First-principles data

ordered In0.8Al0.2P0.6As0.4 (#8), Si on the As site, 1 in 6 by r2SCAN+SOC (remark: doubtful) => substitution energy 2.01 eV
Ga2S2Te (#109), As on the Te site, 1 in 6 by BEEF-vdW (remark: doubtful: it includes the strain energy of another functional's geometry) => substitution energy 1.19 eV
cadmium diphosphide (CdP2) (#33), Co on the P site (site 2 of 2), 1 in 16 by r2SCAN => substitution energy 2.73 eV
ordered Sc2CuGa0.5Al0.5 (#166), Zn on the Al site, 1 in 4 by PET-OMat-S (machine-learned potential) => substitution energy 0.16 eV
SrCa11 (#123), Y on the Ca site (site 3 of 5), 1 in 22 by r2SCAN => substitution energy 0.49 eV
TaNb2Rh3 (#123), W on the Ta site, 1 in 4 by PBEsol => substitution energy 0.61 eV
Y2Ni2O7 (#227), P on the O site (next to 2 Ni), 1 in 28 by vdW-DF (remark: doubtful: it includes the strain energy of another functional's geometry) => substitution energy 2.09 eV
Sc4AgZn (#123), Al on the Zn site, 1 in 4 by MACE-MPA-0 (machine-learned potential) => substitution energy -0.16 eV
hafnium pentatelluride (HfTe5) (#63), W on the Hf site, 1 in 6 by rVV10 => substitution energy 3.43 eV
Cu2CdGeS3Te (#8), Mn on the Cu site, 1 in 8 by LDA (remark: doubtful: it includes the strain energy of another functional's geometry) => substitution energy 0.86 eV
B2 PdCu, Si on the Cu site, 1 in 16 by r2SCAN => substitution energy -2.44 eV
ordered In0.25Ga0.5Al0.25P (#6), Zn on the In site, 1 in 4 by PET-MAD-S 1.6 (machine-learned potential) => substitution energy 0.09 eV
Ti2VMo2 (#166), Nb on the Ti site, 1 in 14 by r2SCAN => substitution energy 0.02 eV
VW2Ge3Si3 (#107), In on the Ge site (next to 1 Ge, 4 Si, 1 V and 4 W), 1 in 12 by r2SCAN+SOC (remark: doubtful: it includes the strain energy of another functional's geometry) => substitution energy 1.39 eV
Ba2LaTaO6 (#148), Mg on the Ta site, 1 in 4 by HSE06 (remark: doubtful: it includes the strain energy of another functional's geometry) => substitution energy 10.81 eV
ordered Hf0.8Zr0.2SSe (#8), Bi on the Se site (site 5 of 5), 1 in 10 by r2SCAN+D3(BJ) => substitution energy 2.94 eV
Al3PAsSb (#20), Sn on the Al site (next to 2 P and 2 Sb), 1 in 12 by HSE06 (remark: doubtful: it includes the strain energy of another functional's geometry) => substitution energy 1.92 eV
NbMoGe4 (C2/m), Re substituting for Mo, 1 in 6 by PBEsol => substitution energy 0.60 eV
CoNi2CuAl4 (#166), Pd on the Ni site, 1 in 8 by SevenNet-l3i5 (machine-learned potential) => substitution energy -0.10 eV
BaSb2B2O7 (#155), Hg on the B site, 1 in 6 by r2SCAN => substitution energy 7.45 eV
ScTa2Fe9 (#12), Nb on the Ta site, 1 in 6 by r2SCAN (remark: doubtful: it includes the strain energy of another functional's geometry) => substitution energy 0.21 eV
K3Au3As2 (#166), Cd on the Au site, 1 in 12 by MACE-MPA-0 (machine-learned potential) => substitution energy 0.38 eV
M-type yttrium tantalate, Mo on the Y site, 1 in 8 by LDA (remark: doubtful: it includes the strain energy of another functional's geometry) => substitution energy 7.98 eV
Ta4Ir (#87), Cu on the Ir site, 1 in 5 by PET-OMat-S (machine-learned potential) => substitution energy 2.04 eV
Zr6Sn2O (#128), Ti on the Zr site (13-fold site), 1 in 24 by r2SCAN => substitution energy 0.41 eV
Mg2Si (Fm-3m), Ir substituting for Mg, 1 in 32 by HSE06 (remark: doubtful: a missing or small moment may come from starting with too little spin, or none) => substitution energy 1.46 eV
MgHg3Se4 (I-42m), In substituting for Hg (site 1 of 2), 1 in 12 by PET-OMAD-S (machine-learned potential) => substitution energy -0.68 eV
Sc3Ni2In4 (#174), Pb on the In site (11-fold site), 1 in 12 by PET-OMat-S (machine-learned potential) => substitution energy 0.44 eV
CaFe6Ge6 (#191), Ru on the Fe site, 1 in 18 by HSE06 (remark: doubtful: it includes the strain energy of another functional's geometry) => substitution energy -1.38 eV
Ta3WIr4 (#47), Au on the Ir site (next to 4 Ir, 6 Ta and 2 W), 1 in 16 by HSE06 => substitution energy 1.42 eV
rock-salt SnSe (Fm-3m), Pb substituting for Sn, 1 in 16 by optB86b-vdW (remark: doubtful: it includes the strain energy of another functional's geometry) => substitution energy -0.13 eV
Y4Ir2Pd (#166), Lu on the Y site (7-fold site), 1 in 16 by vdW-DF-cx (remark: doubtful: it includes the strain energy of another functional's geometry) => substitution energy -0.13 eV